crystal  space group  system  method  remark  result
bare Ru(0001)  -  reaction Ru(chd)(CO)3 → Ru(chd)(CO)2* + CO* (Ru(chd)(CO)3 = tricarbonyl(1,3-cyclohexadiene)ruthenium) at a full inhibitor layer of (dimethylamino)trimethylsilane (bound by SiMe3(NMe2) → SiC5H14N* + ½ H2; 1.9 per nm²), less one molecule per cell,, 1.57 nm² cell  optB88-vdW//r²SCAN+rVV10  not checked against measurements; the inhibitors move aside, over an unknown barrier  transition-state energy referenced to the reactants at infinite separation -3.29 eV; activation energy from the adsorbed state 0.08 eV; E_TS(inhibited) − E_TS(uninhibited), each at its best site -0.06 eV; ΔE, separated reactants → adsorbed products -3.93 eV
a-InGaZnO4 at a low density of 5.53 g/cm³  -  Ga atom (bonded to 4 O; 3.60 Å from the defect) at interstitial H (charge +1; as a hydroxyl; nearest metals Zn at 2.5 Å, Zn at 2.5 Å, In at 2.8 Å, Zn at 3.4 Å and In at 3.5 Å)  r2SCAN meta-GGA  not checked against measurements; a learned potential made the glass; without the cell's charged background, about 0.2 eV higher per unit of positive charge; with the core hole its sign may differ  Ga 1s binding energy shift in the initial-state approximation, relative to the Ga mean in the pristine film 0.28 eV; initial-state Ga 1s core-level shift (CLS) from the same atom's binding energy in the pristine structure 0.09 eV
p(2×1)-O/Mo(110) (0.5 ML, threefold hollow)  -  Br atom (bonded to 3 Mo of the surface) of reacted HBr (split into Br (on Mo) and H (on Mo)), coverage = 0.89/nm2  r²SCAN+rVV10  other products may be lower  minimum Br–Mo bond distance to the substrate 2.64 angstrom; longest Br–Mo(surf) bond length 2.74 angstrom; height h above the top non-H atom of the adsorbate-free slab 1.0 angstrom
amorphous Si44N62H26 (a model of SiN:H at 20 at.% H concentration)  -  one Xe atom, lowest-energy site in one cell, centered 3.12 Å from the nearest atom of the pristine glass, shortest contact Xe–H 3.12 Å  PBE0-D3(BJ) on r²SCAN+rVV10 geometries  not checked against measurements; the glass is a bond-switching model  incorporation energy relative to the isolated gas species (negative if bound) -0.58 eV
amorphous multicomponent oxide with In, Ga and Zn cations in a mole ratio of 2:1:1  -  In atom (with a share of the trapped electrons; neighbours O at 2.14, 2.20, 2.26, 2.26 and 2.40 Å; nearest metal Zn at 2.85 Å; 2.25 Å from the defect) at an O vacancy (charge 0; the missing O was bonded to 2 In, 1 Ga and 1 Zn; nearest metals Zn at 1.4 Å, In at 2.3 Å, In at 2.4 Å, Ga at 2.4 Å and Zn at 3.5 Å)  LAK ΔSCF on r²SCAN geometries  not checked against measurements; a learned potential made the glass; it may ionize in a larger cell  ΔE_B(In 3d) with respect to the pristine-film In average -0.93 eV
3C-SiC (F-43m) with Al on 0.926% of the Si sites (4.5×10²⁰ cm⁻³)  -  periodic array of neutral dopants, at the undoped r2SCAN lattice, no spin-orbit coupling  LAK on r²SCAN geometries  the same calculation in HSE06 missed its lab check  m*_opt (holes) 0.738 m₀; Drude plasma frequency 0.915 eV
orthorhombic Rh2Si  Pnma, no. 62  vacancy-mediated Rh self-diffusion jump, diffusion step of 2.8 Å between Rh sites, from 4c (closest atom Si, 2.47 Å away) to 4c (closest atom Si, 2.39 Å away), displacement -0.37, 0, 0.27 in lattice coordinates  RPBE + a wind-force scattering model  the same calculation in r2SCAN missed its lab check; its sign is often wrong in transition metals  electron-wind parameter K = ρZ_wind for I ∥ jump vector, counted negative when the wind drives the atom along the electron flow -119 μΩ-cm
the gas-phase dissociative electron attachment e⁻ + CuCp(thf) → Cu(thf) + Cp⁻  -  thf: tetrahydrofuran  r²SCAN-D4//ωB97X-D3(BJ)  not checked against measurements  thermochemical reaction threshold ΔE(0 K) 1.40 eV
first transition state in the aqueous cleavage of the Si-O bond of Si(CH2NH2)(OH)2-OSiH3 (a cluster model of a low-k film or a silane's monolayer) by F⁻  -  3 further explicit waters, etchant at 1 mol/L, associative path; at this point: Si-F forms  B3LYP-D4/C-PCM  -  r(Si–O_leaving) 1.690 angstrom; magnitude of the imaginary frequency ν‡ 130 cm-1; length of the partially formed Si-F bond 2.191 angstrom; angle of the bond being formed to the leaving-group bond 176 degrees
hydrogen interstitial (H_i) in a-In-Ga-Zn-O with In:Ga:Zn = 1:1:2  -  sample-averaged, E_F = CBM, ½H2 reference  r2SCAN meta-GGA  a learned potential made the glass; not checked against measurements  defect formation energy at the lowest-energy site, q = +1 -1.16 eV; formation energy at the most stable site in charge state -1 (hydride only at charge -1) 0.78 eV
SiHF(a) → SiH(a) + F(a) on the W(110) facet  -  -  rev-vdW-DF2  not checked against measurements  reaction energy relative to isolated adsorbed species, without coadsorbate interactions 0.20 eV
orthorhombic disilicon dinitride oxide  Cmc21, no. 36  manganese interstitial (Mn_i), under the most favourable growth conditions for the dopant, Δμ_Mn = -0.2 eV relative to the elemental phase  r²SCAN with HSE06 band edges  a lower state may be missing; an unsure finite-size correction; not checked against measurements  formation energy at the VBM for charge state +2 -3.71 eV; formation energy at the VBM for charge state -3 21.23 eV; formation energy at the VBM for charge state -4 28.16 eV; formation energy at the VBM for charge state -5 35.30 eV; E_form (E_F at midgap) 2.90 eV
an α-In2Se3-type monolayer of In2Se3  -  at -2% biaxial strain, uniform polarization reversal at fixed lattice, starting with the fourfold metal below and sixfold above, s is the path length over all atoms  r²SCAN+rVV10  not checked against measurements  electrostatic potential offset of the upper vacuum from the lower vacuum at path coordinate s = 5.48 Å 1.39 V
Al adatom on free-standing monolayer h-BN  -  -  r²SCAN+rVV10  such values missed their lab check  transition level ε(1+/0) measured from the VBM 1.93 eV; defect level ε(+1/0) with respect to the vacuum level -4.11 eV; transition level ε(0/1−) measured from the VBM 4.78 eV; defect level ε(0/-1) with respect to the vacuum level -1.26 eV
Xe–Re pair (neutral atoms, isolated)  -  Φ = V/V_C, with V_C the bare-nucleus Coulomb repulsion, lowest electronic state found  scalar-relativistic r²SCAN  not checked against measurements; lacks spin-orbit coupling, which matters here  φ(r = 3.25 Å) 8.56e-06; φ(r = 3.5 Å) 4.48e-06; φ(r = 3.75 Å) 2.05e-06
Pca2₁ HfO2 with 6.25% Sc on cation sites, compensated by vacancies on 1.56% of O sites  -  single-domain (111) epitaxial film at +2% in-plane biaxial strain, single Hf30Sc2O63 SQS, 1 ∥ long axis, 3 ∥ polarization defined relative to the fluorite phase  r²SCAN+rVV10  not checked against measurements  C44 83 GPa; C55 69 GPa; C66 110 GPa